surface reaction BBB* → B2* + B* on the Si-terminated IrSi(011) surface (axes b < a < c) / rev-vdW-DF2 (remark: not checked against measurements) / reaction energy for separately adsorbed reactants and products 0.30 eV
Al3Sc (Pm-3m), free-standing 1.18 nm thick (111) film, 5 atomic layers / RPBE on rescaled r2SCAN geometries (remark: not checked against measurements) / formation energy per atom relative to the parent bulk crystal at 0 K 0.206 eV per atom / (E − E_bulk)/A at 0 K (A the nominal surface area) 1.11 J/m2
HBr/Si(100) at a coverage of 1.7 HBr per nm², starting from the clean p(2×2) buckled-dimer surface, surface unit cell of 1.18 nm² / HSE06//r2SCAN+rVV10 (remark: r2SCAN+rVV10 missed its lab check on level shifts) / highest occupied energy level of the slab with respect to vacuum -5.67 eV / LUMO energy of the slab with respect to the vacuum level -4.58 eV
B-tantalum(V) oxide, Be-for-Ta substitution, μ_i = μ_i(pure element) for every species / DFT-HSE06 (remark: a hybrid suits this metal reservoir poorly; not checked against measurements) / energy of defect formation with the Fermi level at the gap centre 6.04 eV / thermodynamically stable charge state at E_F = E_VBM + E_g/2 -3 e / defect formation energy ΔH_D,q (q = -3, E_F = E_V) 13.18 eV
MoP (P-6m2), H migration by the interstitial mechanism, at the highest saddle for diffusion in three dimensions, H next to 1 P and 2 Mo / DFT-r2SCAN / Bader charge on H -0.48 e / Bader atomic volume of hydrogen 3.4 Å3
diamond (carbon), As-vacancy complex, charge +1, spin 1, about D3d symmetry, nucleus: As with 6 C at 2.02 Å, part of the defect, 2.02 Å from the atom with the most spin / r2SCAN on HSE06 geometries / ⁷⁵As NQCC 56.5 MHz / Voronoi spin population of the atom -0.022 electrons
sapphire (aluminium oxide), Pd in an interstitial position, μ_i = μ_i(pure element) for every species / DFT-HSE06 (remark: a lower state may be missing; the guest may have taken a host atom's site; a hybrid suits this metal reservoir poorly; not checked against measurements) / defect formation energy ΔH_D,q (q = +4, E_F = E_V) -2.46 eV / defect formation energy ΔH_D,q (q = +3, E_F = E_V) -0.93 eV
indium gallium zinc oxide (InGaZnO4) (P2/m), complex formed by a N-for-O substitution and a N-for-O substitution, Ga and Zn ordered in rows, charge +1, Ci but nearly C2h symmetry, local vibrational mode: the 3rd highest of 3 found about its light atoms / RPBE at r2SCAN's lattice (remark: its lab check passed, but had no case like this; the defect has a further local mode, which wasn't calculated) / harmonic frequency ω 728 cm⁻¹
the gas-phase dissociation SnF4(NH3) → SnF3(NH3) + F / r2SCAN-D4//ωB97X-D3(BJ) (remark: not checked against measurements) / bond dissociation energy (BDE) at 0 K 4.74 eV
IF5 adsorbed on α-cristobalite SiO2(101) with 4.9 × 10¹⁴ single silanols per cm², non-dissociative adsorption, θ = 0.61 nm⁻² / RPBE-D3//r2SCAN+rVV10 (remark: the same calculation in r2SCAN+rVV10 missed its lab check) / adsorption energy (negative if bound) -0.54 eV
cobalt disilicide (CoSi2) (Fm-3m), off-stoichiometric, +0.2 at.% Si / RPBE + dilute-defect thermodynamics (remark: the same calculation in r2SCAN missed its lab check on diffusion in compounds; a lower path may exist) / total effective activation energy Q for diffusion by the Co antisite/vacancy defect pair at 300 °C, sum of formation and migration terms 6.37 eV
a-SiO2/a-InGaZnO4 stack, O atom (bonded to 1 H at 0.97 Å, 1 Zn at 2.21 Å and 2 In at 2.25 to 2.27 Å; bonded to the added H; 1.8 Å into the amorphous InGaZnO4 from the interface) at an O vacancy with added H (charge +2; spin moment 1 μB; 1.4 Å into the amorphous InGaZnO4 from the interface) in a stack / r2SCAN ΔSCF on HSE06 geometries (remark: atoms' shifts narrowly missed their lab check; one small model of the interface; the mean of any spin-split line; includes a wider rearrangement of the stack; atoms move off their sites; the passivant doesn't stay bonded at the defect) / ΔBE (O 1s, same atom, with defect minus without) 2.21 eV